Cu4Au2Pt [I4/mmm, No. 139]; DFT (r2SCAN); density of states within about 0.4 eV of the Fermi level 0.311 states/eV per atom
SnIrTiNa [F-43m, No. 216]; r2SCANh; onset of strong absorption (10 per μm) 2.267 eV; reflectance at 589 nm 46.79 %; refractive index at 589 nm 5.330; extinction coefficient at 589 nm 0.022; refractive index at 193 nm 1.526; extinction coefficient at 193 nm 2.099
Al3In5P7As [R3m, No. 160]; DFT (r2SCAN); lattice constant a 4.076 Å; lattice constant c 80.14 Å
Ca3SrGe2S8 [C2, No. 5]; DFT (LDA) (remark: doubtful: it includes the strain energy of another functional's geometry); energy of mixing from Ca2GeS4 and Sr2GeS4 in the Fddd structure 1.522 meV/atom
AlAu3Mn2 [P4mm, No. 99], Pt_Au center (next to 4 Al, 1 Au and 5 Mn), on 1 of 12 sublattice sites; DFT (r2SCAN); lattice constant a 3.409 Å; lattice constant c 8.446 Å; mean distance from the doped site to its 10 nearest neighbours 2.762 Å; change in volume per atom -0.985 %
Cu7Ag2 [I4/mmm, No. 139]; DFT-PBEsol; density of states within about 0.2 eV of the Fermi level 0.301 states/eV per atom; elastic constant C11 189.7 GPa; elastic constant C12 116.5 GPa; elastic constant C13 152.4 GPa; elastic constant C33 148.1 GPa; elastic constant C44 86.27 GPa
NiSrGe3 [I4mm, No. 107], V_Sr× center, 25-atom supercell; HISS; density of states within about 0.4 eV of the Fermi level 0.288 states/eV per atom
CaMnCl4 [P2/m]; r2SCAN+rVV10; largest spin moment on one atom 4.581 μB